Calculated properties

We ran DFT-HSE06 on ScInS3 in R-3 and found that its calculated bandgap energy is 2.5 eV.
When Li$_{3}$MgGa$_{2}$ in C2/m is calculated with DFT-r2SCAN, the calculated density is 2.96 g/cm3, the ΔE vs. competing phases is 53 meV per atom, the cohesive energy of the solid is 2.27 eV per atom and the density of states at the Fermi level is 0.26 per eV per atom.
We ran AMSET without the carriers' screening of phonons (r2SCAN's bands fitted to HSE06's, with spin-orbit coupling) on MgZnSi2Sb4 in I-4 and found that its hole mobility at p = 10¹⁹ cm⁻³ and 600 K (AMSET) is 134 cm²/Vs.
We ran DFT-r2SCAN on AlGe in P2$_{1}$/c and found that its total magnetic moment per atom is 0.0 μB per atom.
We ran r2SCAN+rVV10 on TlSr4O5 in I4/m and found that its cell volume per atom is 17 A^3/atom.
We ran DFT-r2SCAN on PaVO$_{5}$ in C2/c and found that its cell volume per atom is 17 A^3/atom.
When Li$_{3}$CrV$_{2}$O$_{6}$ in C2/m is calculated with r2SCAN+U, the calculated minimum direct band gap is 1.44 eV.
We ran DFT-r2SCAN on orthorhombic barium germanate and found that its formation energy per atom is -2.5 eV per atom.
We ran DFT-HSE06 on BaZn$_{2}$O$_{3}$ in Immm (temperature: 300) and found that its BTE-calculated κ$_{latt}$ in the direction of easiest heat flow at 300 K (DFT-HSE06) is 4.08 W/mK, its directionally averaged lattice thermal conductivity κ$_{L}$ of the isotopically pure crystal at 300 K from the HSE06 phonon BTE is 3.87 W/mK, its relative weight of the four-phonon channel in the scattering of phonons that carry heat, from HSE06-based Boltzmann transport at 300 K is 9.1 %, its Λ$_{50}$ at 300 K (phonon BTE, HSE06) is 18.7 nm, its κ$_{L}$ along a at 300 K (HSE06, BTE) is 4.08 W/mK and its lattice thermal conductivity κ$_{b}$ at 300 K from HSE06 BTE calculations is 3.73 W/mK.
We ran DFT-HSE06 on chalcopyrite ZnGeP2 in I-42d and found that its formation energy per atom is -0.3 eV per atom. Experimentally, it has a formation enthalpy of -96.7 kJ/mol.
We ran DFT-r2SCAN on a (001) slab of rubidium chromate (Rb$_{2}$CrO$_{4}$) in Pnma (spin-restricted) and found that its surface energy γ is 0.2 J/m2.
When hexagonal lanthanum oxide is calculated with r2SCANh, the low-frequency dielectric constant is 25. As measured, La2O3 (P-3m1) has a static permittivity of 30 (approximate value).